Simulation summary

r2SCAN+rVV10 predicts that Fm-3m ZrB12(110) on Ima2 Ca2Ga2O5(010) has a shortest interatomic distance across the interface of 1.38 Å and an interface dipole barrier of 1.47 eV. r2SCAN+rVV10 predicts that Fm-3m CdO(100) on R-3m La2GeI2(0001) has a separation work of 0.34 J m-2, a shortest interatomic distance across the interface of 3.34 Å and an interface dipole barrier of 0.15 eV. r2SCAN+rVV10 predicts that the ZrO2(111) (baddeleyite type)/Tl(0001) interface (remark: this method failed a lab check: a work of adhesion's change between two substrates) has an ideal work of separation (W_sep) of 0.46 J m-2, a work of adhesion (limited to the metal's work of cohesion) of 0.46 J m-2 and a contact angle of 92 °. r2SCAN with HSE06 band edges gives c-BN(110) contacted by RhSi (remark: this method failed its lab check) an E_c − E_F at the interface of 2.79 eV and an E_F − E_v at the interface of 3.00 eV. r2SCAN+rVV10 gives MoO2(100) [P4_2/mnm] on AgTaF6(102) [P4_2/mcm] (remark: this method failed a lab check: work of separation) a separation work of 0.92 J m-2. r2SCAN+rVV10 gives MnPt(110) [P4/mmm] on AlP(110) [F-43m] (remark: this method failed a lab check: work of separation) a separation work of 2.23 J m-2. r2SCAN+rVV10 gives bilayer Ti2PSe2 a normal traction–separation stiffness of 67.1 GPa/nm, a tangential interface stiffness (K_t) of 20.4 GPa/nm and a van der Waals gap (nucleus to nucleus) of 3.038 Å. r2SCAN+rVV10 with HSE06 band edges gives a film of AgInTe2(110) [I-42d] on InSb(110) [F-43m] (remark: not checked against measurements) a valence band offset E_v(film) − E_v(substrate) of -0.41 eV and a conduction band offset E_c(film) − E_c(substrate) of 0.29 eV. r2SCAN+rVV10 with HSE06 band edges predicts that the zircon-type YVO4(110)/RuAl(110) interface has an E_c − E_F at the interface of 0.50 eV. r2SCAN with HSE06 band edges predicts that AlN(0001) contacted by ScCo (remark: this method failed its lab check) has an E_c − E_F at the interface of 2.51 eV and an E_F − E_v at the interface of 3.10 eV. r2SCAN+rVV10 with HSE06 band edges predicts that Fm-3m NbN(100) on P-4m2 Si3Ge(112) [diamond structure (110)] (remark: this method failed a lab check: a barrier's change between two metals on one substrate) has an E_c − E_F at the interface of 0.82 eV and an E_F − E_v at the interface of 0.00 eV. r2SCAN+rVV10 gives HfGe2(010) [Cmcm] on Cu2CdGeTe4(001) [I-42m] a shortest interatomic distance across the interface of 2.31 Å and an interface dipole barrier of -0.89 eV. DFT (r2SCAN) predicts that the a-Ba0.5La0.5O0.76N0.33/GaSb interface (remark: a learned potential made the glass; this method failed its lab check) has a density of the dielectric of 5.243 g/cm3. DFT (r2SCAN) gives the Al3Ru/a-HfO2 interface (remark: a learned potential made the glass; this method failed a lab check: effective work function on HfO₂) an effective work function of 3.366 eV. r2SCAN+rVV10 gives Mo2N(100) [I4_1/amd] on BaF2(111) [Fm-3m] (remark: this method failed a lab check: work of separation) a separation work of 0.74 J m-2. hybrid DFT (HSE06) gives As in place of Si at the interface of Ti3SiC2(0001) on 4H-SiC(0001) (3.05×10¹⁴ per cm²) (remark: the reference site may not be converged; a lone dopant may differ; an idealized interface; the same calculation in r2SCAN failed its lab check on Si and Ge) a difference in dopant formation energy, interface minus bulk 4H-SiC of -1.90 eV, a segregation energy from bulk Ti3SiC2 of 2.05 eV and an impurity partitioning energy in Ti3SiC2 with respect to bulk 4H-SiC of -3.95 eV.